OH/H-terminated GaAs(110), with one OH per surface Ga and one H per surface As, reaction O-H* + TiCl4 → O-TiCl3* + HCl (first ligand exchange), A = 1.35 nm² per surface cell by r2SCAN+rVV10 → H-Cl distance at the transition state (a bond that the reaction forms) 1.50 Å, Ti-O distance at the transition state (a bond that the reaction forms) 1.81 Å, O-H distance at the transition state (a bond that the reaction breaks) 1.28 Å, Ti-Cl distance at the transition state (a bond that the reaction breaks) 2.91 Å, lower bound on the transition state's imaginary frequency 685 cm-1
amorphous SiO2 surface bearing 4.1 OH groups per nm², reaction O-H* + O-SnCl3* → (O)2SnCl2* + HCl (later ligand exchange; following O-H* + SnCl4 → O-SnCl3* + HCl; the grafted Sn is bonded to one O and one OH of the surface), A = 1.45 nm² per surface cell by r2SCAN+rVV10 (remark: one patch of a glass that a learned potential made) → H-Cl distance at the transition state (a bond that the reaction forms) 1.66 Å, O-H distance at the transition state (a bond that the reaction breaks) 1.11 Å, Sn-Cl distance at the transition state (a bond that the reaction breaks) 3.02 Å, lower bound on the transition state's imaginary frequency 108 cm-1